{"formula": "Cd2Nb2S7", "sg": "C2/m, #12", "xc": "DFT-HSE06", "average nearest-neighbor distance around Cd (CN = 6) [angstrom]": 2.913}